An ordered monolayer of the thiol C11H22S (R-SH → RS* + ½ H2, R = undec-10-enyl) on clean Ir(111) (3.93 molecules/nm², 1 per cell) was studied in rev-vdW-DF2, where its number of gauche dihedrals in the tail chains equals 0 per cell, its average number of bonds formed with the substrate equals 3 per molecule and its avg. bond length, adsorbate S to substrate Ir equals 2.55 Å.